{"compound": "Pd4Se3O", "space_group": "I-42m", "method": "DFT (LDA)", "mixing enthalpy with respect to P42/mmc PdO and P42/mmc PdSe [meV atom⁻¹]": 83.62}